DFT-HSE06 gives O-vacancy defect near the interface of an amorphous Y2O3 film on amorphous SiO2 (1.3 Å from interface 1 in a-Y2O3, coordinated by 4 Y) (remark: one site in one model; this method missed its lab check) an A_iso(89Y) of the atom with the highest spin population, q = +1 of -35.4 MHz.